First-principles data

compound & space group & theory & remark & magnetic moment per atom [μB per atom] \\
\hline
NaSbSe2 & C2/c & r2SCAN+rVV10 & - & 0.00 \\
platinum molybdenum oxide (Pt2MoO7) & C2 & r2SCAN & - & 0.00 \\
copper manganese nitride (CuMnN) & P4/mmm & r2SCAN & - & 0.00 \\
scandium indium oxide (ScIn3O3) & P1 & r2SCAN & - & 0.00 \\
copper ruthenium oxide (CuRuO3) & P1 & r2SCAN & - & 0.00 \\
CaCuMgVSe4 & R3m & r2SCAN & the magnetic order is undecided & 0.27 \\
francium manganese chloride (Fr4MnCl6) & R-3c & r2SCAN+U & the magnetic order is undecided & 0.45 \\
BaLaSbO5 & P21 & r2SCAN & - & 0.00 \\
YV6W intermetallic & P4/nmm & r2SCAN & - & 0.00 \\
lanthanum iron phosphide (LaFe5P3) & Cmcm & PBEsol & - & 0.00 \\
calcium magnesium gallium nitride (CaMg2Ga2N4) & Cm & r2SCAN & - & 0.00 \\
NbMn3Ir5 intermetallic & R3 & r2SCAN & - & 0.00 \\